r²SCAN+rVV10 predicts that AlSe (P-6m2, No. 187) (at T = 600 K) has a κ-weighted median phonon group velocity for transport along the least conductive direction of 1.5 km s⁻¹ and a median lifetime of the phonons responsible for heat conduction along the hardest heat-flow direction of 28 ps.
r2SCAN meta-GGA gives BaB2Se6 (Cmce, No. 64) (at T = 300 K) a median phonon group velocity (heat-carrying modes, κ_max direction) of 1.4 km s⁻¹ and a median relaxation time of heat-carrying phonons along the highest-κ direction of 1.8 ps.
r²SCAN+rVV10 predicts that Ga4TeSe3 (P63mc) (at 300 K) has a median phonon group velocity (heat-carrying modes, κ_max direction) of 1.6 km s⁻¹ and a median relaxation time of heat-carrying phonons along the highest-κ direction of 40 ps.
r2SCAN meta-GGA gives BaMgTe2O7 (Ama2) (at 300 K) a median phonon group velocity (heat-carrying modes, κ_max direction) of 2.3 km s⁻¹ and a median relaxation time of heat-carrying phonons along the highest-κ direction of 7.0 ps.